Calculated properties

pentafluorophosphorane (PF5) (space group P6_3/mmc) by HSE06 => calculated Eg^dir 9.78 eV
LiNbO3-type zinc tin trioxide (space group R3c) by HSE06 => calculated Eg^dir 3.15 eV; vs lab value: band gap 3.4 eV
SrCa(CO3)2 (space group Pmc2_1) by HSE06 => calculated Eg^dir 6.85 eV
Y2HfO5 (space group Cmcm) by HSE06 => calculated Eg^dir 5.94 eV
LiLa4CuO8 (space group Cmmm) by HSE06 => calculated Eg^dir 2.76 eV, calculated band gap with SOC 2.63 eV
CuInSiTe4 (space group I-4) by HSE06 => calculated Eg^dir 1.86 eV, calculated band gap with SOC 1.28 eV
NaZn2GaSe4 (space group I-42m) by HSE06 => calculated Eg^dir 2.43 eV, calculated band gap with SOC 2.33 eV
Rb2HgSnTe4 (space group I-42m) by HSE06 => calculated Eg^dir 1.68 eV, calculated band gap with SOC 1.08 eV
GaAl2As3 (space group Cc) by HSE06 => calculated Eg^dir 2.35 eV
Pb7Bi4Se13 (space group C2/m) by HSE06 => calculated Eg^dir 0.95 eV; vs lab value: band gap 0.29 eV (monoclinic)
K2ZnSiTe4 (space group I-42m) by HSE06 => calculated Eg^dir 1.85 eV
In5As3S3 (space group Pmm2) by HSE06 => calculated Eg^dir 1.00 eV